Ti [P63/mmc], free-standing 1.78 nm thick (10-11) film, 16 atomic layers, both faces Ti-terminated and cut 0.37 Å above the next layer
functional: r2SCAN
remark: magnetic here, unlike the bulk, perhaps spuriously
relaxed interlayer spacing (layers 1 and 2 from the top): 0.397 Å
relaxed interlayer spacing (layers 2 and 3 from the top): 1.727 Å
relaxed interlayer spacing (layers 3 and 4 from the top): 0.337 Å

tantalum disilicide [P6222], isolated 1.61 nm thick (10-10) slab, 23 atomic layers, both faces Si-terminated and cut 0.66 Å above the next Si layer
functional: r2SCAN
relaxed interlayer spacing (layers 1 and 2 from the top): 0.531 Å
relaxed interlayer spacing (layers 2 and 3 from the top): 0.662 Å
relaxed interlayer spacing (layers 3 and 4 from the top): 0.685 Å

titanium(III) nitride [Fm-3m], isolated 1.06 nm thick (100) slab, 5 atomic layers, with 5.6 Cl atoms/nm² adsorbed in an ordered layer on the top face
functional: r2SCAN
relaxed interlayer spacing (layers 1 and 2 from the top): 2.123 Å
relaxed interlayer spacing (layers 2 and 3 from the top): 2.140 Å
relaxed interlayer spacing (layers 3 and 4 from the top): 2.125 Å

moly disilicide [I4/mmm], isolated 1.19 nm thick (101) slab, 12 atomic layers, both faces Si-terminated and cut 0.99 Å above the next Mo layer, with 7.4 H atoms/nm² adsorbed in an ordered layer on the top face
functional: r2SCAN
relaxed interlayer spacing (layers 1 and 2 from the top): 0.834 Å
relaxed interlayer spacing (layers 2 and 3 from the top): 0.967 Å
relaxed interlayer spacing (layers 3 and 4 from the top): 0.957 Å

TaC [Fm-3m], free-standing 0.47 nm thick (110) film, 3 atomic layers
functional: r2SCAN
remark: magnetic here, unlike the bulk, perhaps spuriously
relaxed interlayer spacing (layers 1 and 2 from the top): 1.504 Å
relaxed interlayer spacing (layers 2 and 3 from the top): 1.504 Å

Au [Fm-3m], free-standing 1.19 nm thick (111) film, 5 atomic layers, with 6.8 Cl atoms/nm² adsorbed in an ordered layer on the top face
functional: r2SCAN
relaxed interlayer spacing (layers 1 and 2 from the top): 2.360 Å
relaxed interlayer spacing (layers 2 and 3 from the top): 2.381 Å
relaxed interlayer spacing (layers 3 and 4 from the top): 2.371 Å

Ru [P63/mmc], free-standing 1.17 nm thick (10-10) film, 10 atomic layers, both faces Ru-terminated and cut 0.78 Å above the next layer, with 8.7 F atoms/nm² adsorbed in an ordered layer on the top face
functional: r2SCAN
remark: magnetic here, unlike the bulk, perhaps spuriously
relaxed interlayer spacing (layers 1 and 2 from the top): 0.881 Å
relaxed interlayer spacing (layers 2 and 3 from the top): 1.470 Å
relaxed interlayer spacing (layers 3 and 4 from the top): 0.782 Å

rhenium [P63/mmc], isolated 0.63 nm thick (10-11) slab, 6 atomic layers, both faces Re-terminated and cut 0.35 Å above the next layer
functional: r2SCAN
relaxed interlayer spacing (layers 1 and 2 from the top): 0.229 Å
relaxed interlayer spacing (layers 2 and 3 from the top): 1.864 Å
relaxed interlayer spacing (layers 3 and 4 from the top): 0.158 Å

IrAl3 [P63/mmc], isolated 1.49 nm thick (11-20) slab, 7 atomic layers
functional: r2SCAN
relaxed interlayer spacing (layers 1 and 2 from the top): 2.157 Å
relaxed interlayer spacing (layers 2 and 3 from the top): 2.156 Å
relaxed interlayer spacing (layers 3 and 4 from the top): 2.146 Å

Al2Sc [Fd-3m], free-standing 2.84 nm thick (111) film, 25 atomic layers, both faces Al-terminated and cut 1.64 Å above the next Sc layer
functional: r2SCAN
relaxed interlayer spacing (layers 1 and 2 from the top): 1.460 Å
relaxed interlayer spacing (layers 2 and 3 from the top): 0.680 Å
relaxed interlayer spacing (layers 3 and 4 from the top): 0.607 Å